Within PET-OMat-S (machine-learned potential), PtIr₃Ge₄ in Pm, no. 6 (remark: without LO-TO splitting) is found to have a highest zone-center phonon of 256 cm-1.